First-principles data

LaMgAuAl2 in Imm2, orthorhombic by r2SCAN -> states at the Fermi level per eV per atom of its element (La 5d) 1.06, states at the Fermi level per eV per atom of its element (La 4f) 0.087, states at the Fermi level per eV per atom of its element (Au 5d) 0.083, states at the Fermi level per eV per atom of its element (Al 3p) 0.37